Calculated properties

| Formula | Symmetry | System | Functional | Remark | Result |
|---|---|---|---|---|---|
| C10H8Cl2F2N2Pt | P-1 | at 1 GPa | rVV10 | doubtful | harmonic mean of the directional hole effective masses 6.593 m0 |
| C8H18N2Se4 | C2/m | on the lattice of C8H18N2S4 | LDA | - | harmonic mean of the directional hole effective masses 2.947 m0 |
| ordered Ge0.75Si0.25C | P-6m2 | +2% uniaxial strain along [11-20] | rev-vdW-DF2 | - | harmonic mean of the directional hole effective masses 0.596 m0; strain energy per atom 7.434 meV atom⁻¹; uniaxial tensile stress (negative in compression) 7.832 GPa |
| AuCuO | Cmcm | - | r2SCAN | doubtful: the gap is so narrow that the bands may be inverted | harmonic mean of the directional hole effective masses 0.530 m0 |
| Sr4Li4AsPBi2 | P-6m2 | - | PBEsol | - | harmonic mean of the directional hole effective masses 0.202 m0 |
| C3H6N8 | P-1 | at 3 GPa | rVV10 | doubtful | harmonic mean of the directional hole effective masses 3.089 m0 |
| Mg2RuH6 | Fm-3m | at 3 GPa | r2SCAN-L | doubtful | harmonic mean of the directional hole effective masses 7.600 m0 |
| PbZn7S7Se | P3m1 | - | mTASK | - | harmonic mean of the directional hole effective masses 0.607 m0; median of the energy distribution of optical transitions 7.595 eV |